crystal	case	theory	remark	shortest Zn–Ge bond length to the surface [angstrom]	maximum Zn–Ge bond distance to the substrate [angstrom]	vertical distance above the highest heavy atom of the adsorbate-free surface [angstrom]
adsorbate-free Ge(100) with buckled Ge-Ge dimers in a p(2×2) arrangement	Zn atom (bonded to 2 Ge of the surface) of the adsorbed product of the step ZnEt* → Zn* + Et* (earlier: ZnEt2 dissociates at its bond to Et), coverage 0.78 × 10¹⁴ cm⁻²	r2SCAN+rVV10	the product may have lower forms	2.51	2.56	0.5